DFT results

CdZn3Te4 (I-42m) by HSE06+D3 => volume 28.9 Å³ per atom